Computed values

Q: What does DFT-r2SCAN give for an O atom (bonded to 2 Ga and 2 Zn; 2.43 Å from the defect) at an O vacancy with one H 2.5 Å away (charge -1; as H on metal; the missing O was bonded to 2 Ga and 2 Zn; the metals nearest to the vacant site are Zn at 1.6 Å, Ga at 2.1 Å, Ga at 2.2 Å, Zn at 2.4 Å and Ga at 3.6 Å) in a-Ga-Zn-O (cation ratio Ga:Zn = 2:1) (remark: such values missed their lab check; a learned potential made the glass; metals trap two of the electrons)?
A: The ¹⁷O quadrupolar coupling constant C_Q is 1.73 MHz and the η (EFG) is 0.89.